In₂IrCa₅ (I4/mcm) by DFT (r2SCAN) => net magnetic moment μ 0.0 μB/atom
InCa₄TlLi₂O₈ (Cmmm) by r2SCAN+rVV10 => net magnetic moment μ 0.0 μB/atom